Computed values

Task: estimate the revTPSS result for Li2Pb2Mg2O5 (lithium lead magnesium oxide) (P-3m1) (remark: doubtful: it includes the strain energy of another functional's geometry).
Answer: formation energy -1.76 eV/atom

Task: estimate the PBE result for ZrV2Cu4Si6 (zirconium vanadium copper silicide) (I4/mmm).
Answer: formation energy -0.34 eV/atom